hexagonal AlBeEr in P63mc, No. 186
functional: r²SCAN
elastic shear modulus: 71 GPa
Young's modulus (Y): 166 GPa

orthorhombic V8Si3Te7 in Amm2, No. 38
functional: GGA-PBEsol
elastic shear modulus: 16 GPa
Young's modulus (Y): 41 GPa

CdTa3S6 in P6322
functional: r²SCAN
elastic shear modulus: 37 GPa
Young's modulus (Y): 94 GPa

tetragonal Ra3Ge2Si2Se in I4cm, No. 108
functional: r2SCAN+rVV10
elastic shear modulus: 22 GPa
Young's modulus (Y): 54 GPa